formula	space group	system	theory	result
Ta2Co13Ni8B6	No. 225	double counting: fixed, bands: r2scan, kelvin: 600	r2SCAN+DMFT at 600 K with a fixed double counting, paramagnetic, with an assumed rate for phonons	DMFT-calculated specific electrical resistance at 600 K 95 μΩ·cm
MgTi(BO3)2	No. 148	-	r2SCAN	net magnetic moment μ 0.00 μB/atom
Hf5Ir3B	No. 193	-	PBEsol	formation enthalpy -0.71 eV per atom
Pd2Te3	P63/mmc	-	rev-vdW-DF2	formation enthalpy -0.33 eV per atom
Mg4NiSb	No. 64	-	r2SCAN	square root of the Fermi-surface average of v_F² 5.92 10⁵ m/s; middle plasma frequency divided by the lowest 2.0
AlB2-type ZrB2	No. 191	-	r2SCAN, from the Fermi surface	average plasma frequency 4.56 eV
Cs2AgTaTe4	No. 70	-	r2SCAN+rVV10	net magnetic moment μ 0.00 μB/atom
MgIn2I4	No. 135	-	r2SCAN	net magnetic moment μ 0.00 μB/atom
La2GaGe2	No. 12	(001) face	r2SCAN	specific surface energy 0.81 J/m²
Bi2O3	No. 114	-	DD-RSH-CAM with spin-orbit coupling	computed minimum direct energy gap less the fundamental gap with the dielectric-dependent range-separated hybrid DD-RSH-CAM 0.00 eV
CsNiO2	No. 2	-	r2SCAN+U	formation enthalpy -1.21 eV per atom
ZnGaSbTe	No. 160	-	r2SCAN+rVV10	V/N 28.3 Å³/atom